Computed values

| Compound | Functional | Remark | Activation enthalpy ΔH‡ at 298 K for the doublet pathway from isolated reactants [kJ/mol] |
|---|---|---|---|
| gas-phase abstraction MoH2Cp2 + NH2 → MoHCp2 + NH3 | r²SCAN-D4//ωB97X-D3(BJ) | the same calculation in ωB97M-V missed its lab check on activation energies | -14.5 |